Simulation summary

compound, space group, case, functional, remark, result
"W/Ta(110), single adatom at a close-packed step", -, -, transition-state theory on PBEsol, the same calculation in r2SCAN+rVV10 missed its lab check on barriers, "intralayer hop rate per path on the terrace, 25 °C 0.74 s⁻¹; intralayer hop rate per path on the terrace, 100 °C 230 s⁻¹; intralayer hop rate per path on the terrace, 250 °C 160000 s⁻¹; intralayer hop rate per path on the terrace, 400 °C 6.1e+06 s⁻¹"
OH-terminated α-Al2O3(0001) with 15.3 bridging OH nm⁻², -, "band of the bend of OH bonded to two Al and Ru (the 2nd highest in wavenumber of 3 such; one mode per cell) at the reacting site after the step O-H* + Ru(EtCp)2 → O-Ru(EtCp)* + EtCpH, cell area 1.4 nm²", PBEsol, such values missed their lab check in r2SCAN+rVV10; the product may have lower forms, harm. freq. 1022 cm-1
diffusion of copper in bulk aluminum, -, -, RPBE, the same calculation in r2SCAN missed its lab check, energy difference between substitutional Cu and the most stable state of Cu there 0.00 eV; ΔE(Cu_Al–V_Al) vs. the lowest-energy Cu configuration there 0.64 eV
aqueous Si–Ge oxidation reaction between H2O2 and the SiH2(GeH3)–GeH3 molecular cluster model of SiGe, -, "stepwise oxidation mechanism, 6 additional explicit waters, etchant concentration 1 mol/L", r2SCAN-D4/SMD//B3LYP-D4, this method missed its lab check, "Gibbs free energy of the reactant complex relative to the separated reactants at 25 °C 28.5 kJ/mol; G(adduct intermediate) − G(separated reactants) at 25 °C 76.6 kJ/mol; Gibbs free energy of TS2 relative to the free reactants at 25 °C (Ge–O forms, Si–Ge breaks, O–O breaks and 3 H transfers) 77.9 kJ/mol"
HfO2, Pca21, "Y on Hf's site next to Zr on Hf's site, charge 0, spin 1/2, about C1 symmetry, nucleus: Hf with 7 O at 2.08 to 2.21 Å, 2.13 Å from the atom with the most spin", PBEsol on HSE06 geometries, the electron may be partly the host's own, local spin population from Voronoi analysis -0.007 electrons
a single Mg adatom on W(211), -, -, RPBE, the same calculation in r2SCAN+rVV10 missed its lab check on barriers, lowest hopping diffusion barrier 0.233 eV; hopping diffusion barrier E_hop along the next-easiest direction after the easiest 0.994 eV
monoclinic ZrO2, P21/c, "N on O's site next to Ti on Zr's site, charge 0, spin 1/2, on the O site with 3 Zr at a mean 2.09 Å, about C1 symmetry, nucleus: Zr with 6 O at 2.03 to 2.28 Å and 1 N at 2.24 Å, 2.24 Å from the atom with the most spin", r2SCAN on HSE06 geometries, this charge is never the stable one, local spin population from Voronoi analysis -0.009 electrons
surface reaction CH3OH* → CH2OH* + H* over Ir(211) in the presence of 1.6 adsorbed acac groups per nm², -, "1.82 nm² cell, acac: acetylacetonate", harmonic transition-state theory on RPBE//rev-vdW-DF2, "the layer has a lower arrangement that the search missed; the layer rearranges into a higher form than its reference, and a lower one may exist; the search may have missed a lower arrangement of the layer; any barrier to entering the layer is left out", "log10 of the probability of reaction per impinging gas molecule at 300 °C, provided the layer does not block it -5.2"
amorphous In-Zn mixed oxide with a molar In-to-Zn ratio of 2:1, -, "O atom (bonded to 3 In and 1 Zn at 1.98 to 2.22 Å), no defects, quench #4", r²SCAN, such values missed their lab check; a learned potential made the glass, ¹⁷O NMR quadrupolar coupling parameter C_Q 0.62 MHz; ηQ 0.56
bare Ru(0001) surface, -, "ordered monolayer of the sulfonic acid C10H5F17O3S (R-SO3H → RSO3* + ½ H2, R = 1H,1H,2H,2H-perfluorodecyl), Γ = 2.65 molecules nm⁻², 1/cell", rev-vdW-DF2, not checked against measurements, "per-molecule reaction energy ΔEr (from the uncoated surface and gaseous reactant, ΔEr < 0 favorable) -2.42 eV; area-normalized reaction energy with respect to the uncoated substrate and the vapor (negative values favorable) -6.4 eV/nm²; substrate workfunction (WF) before SAM deposition 5.35 eV"
antiferrodistortive SrTiO3, -, "Ti vacancy (VTi), total magnetic moment 1 μB for q = -3 and 0 μB for q = -4", HISS, one charge is never the lowest (negative U); depends on the cell's size; may include a distortion of the host itself, mass-weighted lattice relaxation ΔQ between the -3 and -4 charge states 3.57 amu^½ Å; ΔR_max between charge states -3 and -4 0.27 Å
"In-Ga-Zn oxide (amorphous, 2:1:1 metal atomic ratio)", -, "O atom (bonded to 2 In and 1 Zn; 3.65 Å from the defect) at an O vacancy holding one H (charge -1; as H on metal; the missing O was bonded to 3 In and 1 Zn; nearest metals Zn at 1.7 Å, In at 1.9 Å, In at 2.0 Å, In at 2.4 Å and Ga at 3.7 Å)", r²SCAN, "not checked against measurements; a learned potential made the glass; it may ionize in a larger cell; metals trap two of the electrons, and in HSE06 such forms are almost never as stable as charge +1; without the cell's charged background, about 0.2 eV higher per unit of positive charge; with the core hole its sign may differ", initial-state O 1s core-level binding energy shift relative to the O average in the defect-free film -0.20 eV; defect-induced initial-state shift in the O 1s binding energy of the same atom 0.14 eV
amorphous In-Ga oxide (In:Ga = 1:1), -, "O atom (neighbours Ga at 1.88 Å (which has 4 O), Ga at 2.00 Å (6 O), In at 2.27 Å (6 O), In at 2.43 Å (6 O)), defect-free, quenched sample 6, 1 eV broadening, energy scale calibrated to ZnO's measured peak", LAK with a full core hole on r2SCAN geometries, such values missed their lab check; a learned potential made the glass, "O K-edge XANES onset energy at σ = 0.25 Mb 532.04 eV; O K-edge XAS centroid (528–548 eV) 538.62 eV; X-ray absorption peak energy Ep (O K edge, 1st of 2 peaks) 533.7 eV; position of the 2nd of 2 oxygen K-edge absorption peaks 537.6 eV"
"hydroxylated wurtzite ZnO(0001), with 5.6 bridging OH per nm²", -, "O atom (in C2H7GaNO; bonded to H and Ga) of the adsorbed product of the step O-Ga(NMe2)2* + H2O → O-Ga(NMe2)(OH)* + HNMe2 (earlier: Ga(NMe2)3 monomer binds at O-H and loses NMe2 as HNMe2), coverage 0.92 per nm²", PBEsol ΔSCF on r2SCAN+rVV10 geometries, not checked against measurements; the slab has an unscreened polarization field; the product may have lower forms, shift in O 1s core ionisation energy relative to oxygen attached to 2 H in H2O gas -5.45 eV
clean (110) surface of GaSb, -, "etch step (*Cl)(*SbCl)GaCl2 → the surface without it + GaCl3(g) (GaCl3 leaving; once the site has reacted with 3 Cl2), 1.58 nm² surface cell", RPBE//r2SCAN+rVV10, not checked against measurements; it's only for a move to another site; other bonds change too; the saddle may be that of another motion, barrier height above an intermediate 0.46 eV; reverse barrier from the adsorbed products 1.11 eV; largest cumulative energy rise from any state to a later one on the reaction and desorption pathway 0.46 eV
amorphous Ga-Zn oxide (Ga:Zn = 1:2), -, "O atom (neighbours Ga at 1.89 Å (which has 4 O), Ga at 1.90 Å (4 O), Zn at 2.07 Å (4 O)), defect-free, quenched sample 7", r²SCAN, not checked against measurements; a learned potential made the glass, initial-state O 1s core-level binding energy shift relative to the O average in the defect-free film 0.26 eV